| Formula | System | Method | Remark | Result |
|---|---|---|---|---|
| bismuth-doped tetragonal ZrO2 (space group P42/nmc) with Bi on 6.25% of its cation sites and compensating vacancies on 1.56% of its O sites | unstressed, disorder represented by a single Zr30Bi2O63 quasirandom cell | HSE06 on r²SCAN+rVV10 geometries | not checked against measurements | theoretical band gap (counting any defect levels) 4.44 eV |
| amorphous Si3N4 film surface with NH2 and NH site densities of 4.3 and 4.3 nm⁻², respectively | reaction C5H7O2* + H2 → Hacac + H* at a full inhibitor layer of acetylacetone (enol) (bound by Hacac + NH2* → C5H7O2* + NH3; 3.4 per nm²), 1.16 nm² supercell, gas pressure 10 Pa | transition-state theory on HSE06-D3(BJ)//r²SCAN+rVV10 | r2SCAN+rVV10 missed its lab check on layers' densities and losses; a higher saddle may lie on the way; its edge-sharing tetrahedra may be unusually reactive; one patch of a glass that a learned potential made; the slab has a lower form | Arrhenius activation energy of the reaction from the adsorbed state (250 °C) 2.03 eV; log10 of the rate constant of the reaction from the adsorbed state in s⁻¹ (250 °C) -9.1; log10 of the reverse rate constant in s⁻¹ (250 °C) -5.9; log10 of the reaction probability per collision (250 °C) -22.0 |
| Ca-Zr co-doped wurtzite AlN with 8.33% Ca and 8.33% Zr on the cation sites | (0001) film, -3% biaxial strain, one Al40Ca4Zr4N48 SQS | DFT (PBEsol) | not checked against measurements | lattice constant a 3.117 Å; lattice constant c 5.171 Å |
| F⁻-mediated splitting of Si(OH)3-OSi(OH)3 (SiO2 model cluster) at its Si–O bond under aqueous conditions | associative pathway, 6 additional explicit waters, etchant concentration 1 mol/L | ωB97M-V/SMD//B3LYP-D4 | this method missed its lab check; the change with temperature is unreliable | Gibbs energy barrier at 80 °C (largest rise from the reactants or any minimum reached first) 53.2 kJ/mol; log10 of the Eyring rate per bond in s⁻¹ (80 °C, 1 mol/L of etchant) 5.0 |
| wz-AlN with a cation-site La concentration of 16.7% | (0001) film, -2% epitaxial strain, one Al40La8N48 SQS supercell, single-domain state | DFT (PBEsol) | not checked against measurements | elastic constant C11 283 GPa; elastic constant C12 150 GPa; elastic constant C13 110 GPa; elastic constant C33 314 GPa; elastic constant C44 66 GPa |
| Hf0.5Zr0.5O2 (Pca2₁) doped with Ti at 6.25% of the cation sublattice | unstressed, one Hf15Zr15Ti2O64 SQS, uniform polarization inversion, polar → tetragonal → reversed polar | r²SCAN+rVV10 | not checked against measurements | switching barrier 56.7 meV per formula unit; energy of the reversed state relative to the start, with the dopants left in place 2.4 meV per formula unit; spontaneous polarization (half the charge switched along c) 53.7 μC/cm² |
| Co at the fcc Cu Σ5 (310)[001] symmetric tilt GB | solute concentration at the boundary of 1 atom/0.81 nm² | DFT (r2SCAN) | only its sign was checked against measurements | Rice-Wang change in the work of separation per solute atom (negative if embrittling) (solute left where the cleavage finds it) 0.24 eV; change in the work of separation per area (solute left where the cleavage finds it) 0.05 J/m² |
| O-covered Mo(110) (0.50 ML, threefold sites, 2×1) | C atom (bonded to 2 H and C, and to 2 Mo of the surface) of intact adsorbed C2H4, adsorption density 0.89 nm⁻² | PBEsol ΔSCF on r²SCAN+rVV10 geometries | a bond of the surface opens | core-level C 1s binding energy (from the Fermi level, calibrated to one measured line) 283.90 eV |
| gas-phase reaction HF + cyclo[NHSiH2NHSiH2] → NH2SiH2NHSiH2F | second reactant: a molecular model of a silazane ring of two Si; surface modeled: silicon nitride | transition-state theory with Eckart tunneling on r²SCAN-D4//ωB97X-D3(BJ) | not checked against measurements; a structure keeps a stray imaginary mode | log10 of the rate constant in cm³ molecule⁻¹ s⁻¹ (100 °C, high-pressure limit) -15.9; log10 of the rate constant in cm³ molecule⁻¹ s⁻¹ (200 °C, high-pressure limit) -15.3; log10 of the rate constant in cm³ molecule⁻¹ s⁻¹ (300 °C, high-pressure limit) -14.9; log10 of the rate constant in cm³ molecule⁻¹ s⁻¹ (400 °C, high-pressure limit) -14.6 |
| hydroxylated MgO(111), with 13.1 bridging OH per nm² | band of the bend of OH bonded to three Mg (the higher in wavenumber of 2 such; 4 modes per cell) at the reacting site after the step O-H* + HfCl4 → O-HfCl3* + HCl, cell covering 0.9 square nanometres | DFT (PBEsol) | such values missed their lab check in r2SCAN+rVV10; the product may have lower forms | harmonic wavenumber (intensity-weighted mean) 746 cm-1 |
| Sn_5 on bare Si(100)-p(2×2) with tilted (buckled) dimers | most stable horizontal arrangement | r²SCAN+rVV10 | the flat form isn't level | shortest Sn-Sn distance within the cluster 2.95 Å; shortest distance to a surface Si atom 2.65 Å; net Hirshfeld spin moment on the cluster 0.0 μB; adhesion energy against the free cluster frozen in this shape (positive if bound) 11.55 eV |
| In-Ga-Zn oxide (amorphous, 1:3:2 metal atomic ratio) | O atom (bonded to 2 Ga and 1 Zn at 1.84 to 1.97 Å), quenched structure 2, no defects | HSE06 on r²SCAN geometries | such values missed their lab check; a learned potential made the glass | quadrupole coupling C_Q of ¹⁷O 5.95 MHz |
| Ta(CH3)* + H* → Ta* + CH4* on the aluminum-terminated (110) surface of Al3Ta | - | r²SCAN+rVV10//rev-vdW-DF2 | this method puts whole depositions too far uphill | reaction energy (each species adsorbed separately) 0.06 eV |
| aqueous half-reaction [MoOF3(OH)(H2O)] + H⁺ + e⁻ ⇌ [MoOF3(H2O)2] | - | r²SCAN-D4/SMD//B3LYP-D4 with 12 explicit outer waters | the method's mean absolute error on like measurements is 0.30 V; a species often fell apart among outer waters | standard reduction potential vs SHE 0.57 V |
| am-SiO2 with a surface OH concentration of 4.1 per nm² | reacted NH (turned into NH2 (with H from the slab, on O)), adsorption density 0.69 nm⁻² | r²SCAN on r²SCAN+rVV10 geometries | one small patch, and a learned potential made the glass; the surface is metastable, as it has a lower form; other products may be lower | shift of the vacuum level by the adsorbate (relative to the adsorbate-free surface) -0.03 eV |
| amorphous InGaZnO4 with a low mass density of 5.53 g cm⁻³ | O atom (neighbours Ga at 1.87 Å (which has 4 O), Zn at 1.96 Å (4 O), Zn at 2.02 Å (4 O), Zn at 2.07 Å (4 O)), quenched structure 7, no defects | DFT (r2SCAN) | not checked against measurements; a learned potential made the glass | initial-state O 1s binding-energy shift (relative to its element's mean in the defect-free film) 0.57 eV |